{"compound": "Al occupying W sites at the (211) twin boundary of C11b WSi₂", "system": "replacing the least crowded tungsten atom, one solute atom for every 0.85 nm²", "method": "r2SCAN meta-GGA", "remark": "not checked against measurements", "segregation energy from a substitutional site in bulk WSi2 (negative if bound) [eV]": -0.90}